[RPBE] a single Co adatom on Ru(0001) with Ag in a quarter of its top layer (remark: the same calculation in r2SCAN+rVV10 missed its lab check on metal adatoms; the added element's arrangement is assumed): adatom binding energy relative to the free atom (negative = bound) = -3.742 eV